Computed values

Task: estimate the GGA-PBEsol result for BaGe₂O₅ (space group P-1, no. 2).
Answer: m_e* 0.32 m0

Q: What does r²SCAN give for Li₂NaRbTe₂ (space group P4mm, no. 99)?
A: The m_e* is 0.28 m0.

Q: What does HLE17 give for MgAs₂ (space group I4₁22, no. 98)?
A: The m_e* is 0.22 m0.

Q: What does vdW-DF2 give for Rb4KAgTe2H2 (space group I4/mmm)?
A: The m_e* is 0.32 m0.

Q: What does PBEsol+D3(BJ)-ATM give for CaSrBa₂Te₄ (space group Cmmm, no. 65) (remark: doubtful)?
A: The m_e* is 0.33 m0.

Q: What does HISS+SOC give for Al₂CaSeTe₃ (space group P1, no. 1)?
A: The m_e* is 0.62 m0.

Task: estimate the WC result for AlSc₂LuO₆ (space group R3, no. 146).
Answer: m_e* 1.83 m0

Task: estimate the GGA-PBEsol result for CaSr₄O₅ (space group I4/m, no. 87) (remark: doubtful).
Answer: m_e* 0.52 m0